Relaxed structures from a DFT study of P on Te's site next to interstitial H in CdTe (F-43m)

They can include metastable forms, forms that only their symmetry keeps from distorting, and reference structures, such as a clean host or a free molecule. Many lattices were held, and may come from another functional. Learned potentials proposed many of the starting structures, and made any amorphous part.

A supercell with the defect (32 Cd, 1 H, 1 P and 31 Te atoms), relaxed in r2SCAN:
65
Lattice="0 0 13.1147 0 13.1149 0 -13.1149 0 0" pbc="T T T"
Cd -6.545 0.019 0
Cd -9.804 9.87 0.013
Cd -9.817 3.257 0.053
Cd -3.165 3.392 0.147
Cd -3.312 9.86 0.055
H -0.976 5.551 1.004
Te -4.904 1.652 1.633
Te -8.164 4.916 1.642
Te -1.638 11.503 1.64
Te -11.508 1.665 1.668
Te -11.438 8.227 1.693
Te -4.883 8.156 1.676
Te -8.175 11.49 1.658
P -1.808 4.732 1.824
Cd -0.139 3.381 3.176
Cd -3.164 6.409 3.164
Cd -9.857 0.015 3.274
Cd -3.3 0.017 3.292
Cd -6.544 3.263 3.294
Cd -9.817 6.504 3.3
Cd -6.547 9.815 3.277
Cd -0.055 9.86 3.301
Te -8.204 1.632 4.925
Te -1.637 1.648 4.909
Te -11.508 4.89 4.892
Te -4.904 4.925 4.905
Te -8.205 8.191 4.923
Te -1.664 8.161 4.888
Te -11.479 11.469 4.92
Te -4.923 11.465 4.925
Cd -0.007 0.018 6.54
Cd -9.858 3.284 6.542
Cd -3.3 3.266 6.541
Cd -13.107 6.573 6.526
Cd -6.544 6.557 6.538
Cd -3.281 9.817 6.54
Cd -9.848 9.834 6.561
Cd -6.566 13.113 6.559
Te -11.479 1.637 8.203
Te -4.923 1.632 8.207
Te -8.175 4.9 8.182
Te -1.638 4.918 8.17
Te -11.481 8.188 8.209
Te -4.919 8.191 8.204
Te -8.203 11.468 8.204
Te -1.658 11.492 8.18
Cd -0.055 3.257 9.812
Cd -9.804 6.544 9.802
Cd -3.312 6.502 9.812
Cd -6.568 9.833 9.839
Cd -0.02 9.87 9.802
Cd -9.848 13.112 9.838
Cd -3.281 0.017 9.855
Cd -6.548 3.28 9.857
Te -11.438 4.864 11.446
Te -1.7 8.231 11.441
Te -8.205 1.635 11.482
Te -1.664 1.669 11.511
Te -4.884 4.881 11.516
Te -8.201 8.186 11.486
Te -11.481 11.463 11.484
Te -4.919 11.468 11.481
Cd -12.767 6.916 12.757
Cd -13.107 0.031 13.1
Cd -6.524 6.569 13.103

A supercell with the defect (32 Cd, 1 H, 1 P and 31 Te atoms), relaxed in HSE06:
65
Lattice="0 0 13.1147 0 13.1149 0 -13.1149 0 0" pbc="T T T"
Cd -6.547 0.015 0
Cd -9.797 9.877 0.004
Cd -9.82 3.26 0.052
Cd -3.177 3.379 0.149
Cd -3.308 9.857 0.052
H -0.992 5.538 1.02
Te -4.912 1.644 1.638
Te -8.167 4.916 1.641
Te -1.638 11.501 1.638
Te -11.508 1.667 1.667
Te -11.432 8.234 1.684
Te -4.884 8.158 1.672
Te -8.176 11.49 1.658
P -1.824 4.72 1.838
Cd -0.144 3.37 3.187
Cd -3.177 6.409 3.178
Cd -9.858 0.015 3.274
Cd -3.299 0.012 3.293
Cd -6.548 3.262 3.295
Cd -9.82 6.506 3.297
Cd -6.546 9.814 3.276
Cd -0.053 9.857 3.296
Te -8.206 1.631 4.926
Te -1.641 1.639 4.918
Te -11.508 4.89 4.89
Te -4.912 4.919 4.914
Te -8.204 8.189 4.919
Te -1.663 8.162 4.887
Te -11.48 11.469 4.917
Te -4.924 11.463 4.926
Cd -0.003 0.013 6.544
Cd -9.858 3.283 6.542
Cd -3.299 3.264 6.546
Cd -13.108 6.57 6.525
Cd -6.547 6.558 6.542
Cd -3.279 9.816 6.54
Cd -9.843 9.836 6.555
Cd -6.564 13.112 6.56
Te -11.48 1.64 8.203
Te -4.924 1.631 8.209
Te -8.176 4.899 8.182
Te -1.638 4.919 8.171
Te -11.478 8.191 8.202
Te -4.917 8.191 8.202
Te -8.202 11.47 8.203
Te -1.658 11.492 8.18
Cd -9.843 0.002 9.836
Cd -0.053 3.261 9.815
Cd -3.308 6.505 9.815
Cd -9.797 6.553 9.795
Cd -6.56 9.836 9.836
Cd -0.01 9.877 9.795
Cd -3.279 0.018 9.856
Cd -6.546 3.281 9.858
Te -11.432 4.873 11.438
Te -1.69 8.238 11.434
Te -8.204 1.638 11.483
Te -1.663 1.67 11.51
Te -4.884 4.885 11.514
Te -8.194 8.19 11.482
Te -11.478 11.471 11.481
Te -4.917 11.469 11.481
Cd -12.763 6.919 12.753
Cd -13.107 0.032 13.102
Cd -6.525 6.567 13.105

A supercell with the defect (32 Cd, 1 H, 1 P and 31 Te atoms), relaxed in PBEsol:
65
Lattice="0 0 13.1147 0 13.1149 0 -13.1149 0 0" pbc="T T T"
Cd -6.55 0.013 0.001
Cd -9.8 9.874 -0.001
Cd -9.821 3.262 0.05
Cd -3.307 9.857 0.051
Cd -3.18 3.378 0.153
H -0.993 5.541 1.017
Te -4.913 1.642 1.639
Te -8.165 4.915 1.642
Te -1.637 11.501 1.639
Te -11.511 1.669 1.667
Te -11.429 8.234 1.683
Te -4.881 8.155 1.675
Te -8.179 11.487 1.658
P -1.838 4.711 1.848
Cd -0.15 3.37 3.187
Cd -3.18 6.405 3.18
Cd -9.859 0.017 3.271
Cd -3.3 0.011 3.293
Cd -6.549 3.261 3.296
Cd -9.821 6.507 3.295
Cd -6.546 9.815 3.273
Cd -0.051 9.856 3.295
Te -8.206 1.63 4.927
Te -1.642 1.64 4.917
Te -11.51 4.89 4.888
Te -4.913 4.918 4.915
Te -8.202 8.188 4.919
Te -1.662 8.159 4.885
Te -11.48 11.47 4.917
Te -4.923 11.462 4.926
Cd -0.006 0.013 6.544
Cd -9.859 3.286 6.541
Cd -3.301 3.265 6.546
Cd -13.107 6.571 6.525
Cd -6.55 6.557 6.544
Cd -3.277 9.816 6.538
Cd -9.841 9.839 6.552
Cd -6.563 13.114 6.558
Te -11.48 1.64 8.202
Te -4.923 1.631 8.21
Te -8.178 4.9 8.185
Te -1.637 4.918 8.171
Te -11.475 8.193 8.199
Te -4.915 8.19 8.202
Te -8.199 11.469 8.202
Te -1.657 11.49 8.182
Cd -9.841 0.005 9.833
Cd -0.051 3.262 9.815
Cd -3.307 6.506 9.815
Cd -9.8 6.558 9.798
Cd -6.558 9.837 9.835
Cd -0.004 9.876 9.796
Cd -3.277 0.019 9.856
Cd -6.546 3.284 9.857
Te -11.429 4.874 11.437
Te -1.691 8.242 11.43
Te -8.202 1.639 11.484
Te -1.662 1.673 11.513
Te -4.88 4.882 11.517
Te -8.19 8.19 11.482
Te -11.475 11.474 11.479
Te -4.915 11.47 11.482
Cd -12.767 6.918 12.754
Cd -13.108 0.032 13.101
Cd -6.524 6.567 13.105

A supercell with the defect (32 Cd, 1 H, 1 P and 31 Te atoms), relaxed in RPBE:
65
Lattice="0 0 13.1147 0 13.1149 0 -13.1149 0 0" pbc="T T T"
Cd -9.809 9.866 0.027
Cd -9.816 3.258 0.064
Cd -3.153 3.399 0.141
Cd -3.316 9.863 0.067
H -0.957 5.563 0.994
Te -4.898 1.659 1.623
Te -8.155 4.918 1.639
Te -1.636 11.512 1.636
Te -11.507 1.661 1.674
Te -11.442 8.223 1.706
Te -4.886 8.155 1.685
Te -8.171 11.494 1.657
P -1.794 4.741 1.817
Cd -0.131 3.385 3.172
Cd -3.153 6.417 3.158
Cd -9.855 0.008 3.278
Cd -3.301 0.022 3.29
Cd -6.539 3.263 3.294
Cd -9.816 6.493 3.3
Cd -6.554 9.816 3.281
Cd -0.065 9.862 3.299
Te -8.202 1.633 4.924
Te -1.63 1.652 4.905
Te -11.507 4.883 4.896
Te -4.898 4.934 4.898
Te -8.211 8.19 4.924
Te -1.67 8.162 4.891
Te -11.479 11.463 4.921
Te -4.922 11.467 4.923
Cd 0 0.02 6.537
Cd -9.855 3.28 6.549
Cd -3.301 3.267 6.535
Cd -13.098 6.581 6.523
Cd -6.541 6.563 6.535
Cd -3.285 9.819 6.545
Cd -6.563 -0.001 6.558
Cd -9.851 9.831 6.57
Te -11.479 1.636 8.209
Te -4.922 1.635 8.205
Te -8.171 4.901 8.178
Te -1.636 4.922 8.16
Te -11.483 8.187 8.221
Te -4.921 8.192 8.209
Te -8.201 11.469 8.203
Te -1.658 11.497 8.175
Cd -0.065 3.258 9.81
Cd -9.809 6.53 9.807
Cd -3.316 6.49 9.809
Cd -6.576 9.829 9.843
Cd -0.037 9.866 9.806
Cd -9.852 13.103 9.841
Cd -3.285 0.013 9.853
Cd -6.554 3.276 9.856
Te -11.442 4.851 11.449
Te -1.72 8.229 11.443
Te -8.211 1.633 11.482
Te -1.67 1.666 11.51
Te -4.886 4.873 11.517
Te -8.21 8.183 11.489
Te -11.483 11.452 11.485
Te -4.921 11.464 11.48
Cd -12.764 6.925 12.747
Cd -13.099 0.034 13.091
Cd -6.541 0.023 13.109
Cd -6.519 6.576 13.096
